* beta-PtO2 (Pnnm): AM05 V/N 11 A^3/atom
* NaPSe2 (R3m): r2SCAN-L V/N 22 A^3/atom
* BeZn4S5 (I-4m2), +2.4% biaxial strain in the (001) plane: r2SCAN lowest q = 0 optical phonon frequency ν_opt (minus sign if imaginary) 74.45 1/cm, mean electronic dielectric constant ε∞ 5.335, long-wavelength refractive index n∞ averaged over polarisation directions 2.310, extraordinary minus ordinary refractive index -0.026
* Hf2Ge (I4/mcm), -3% biaxial strain in the (001) plane, other dimensions held: r2SCAN avg. NN distance rNN 2.719 Å, minimum first-shell distance around Hf 2.759 Å, distance from hafnium to the furthest atom in its first coordination sphere 3.427 Å